DFT results

According to r²SCAN50, Zn2Sb2O7 (C2/m) (-1.2% uniaxial strain along [001]) has a calculated E_g (direct) of 6.948 eV. According to r²SCAN, RhCsS₂ (R3m) has an enthalpy of formation of -0.9 eV/atom. According to GGA-PBEsol, ScTa2Al4 (I4/mmm) has a lowest optical phonon frequency at Γ (imaginary shown as negative) of 126.0 cm⁻¹. According to r²SCAN, CaMgTi2O6 (Pmn21) has a volume per atom of 11 Å³/atom.